First-principles data

TiCp(NH)Cl adsorbed on N/Ti-terminated TiN(100) by rev-vdW-DF2 => Ti-Cl bond length within the adsorbate 2.39 Å, Ti-N bond length within the adsorbate 1.84 Å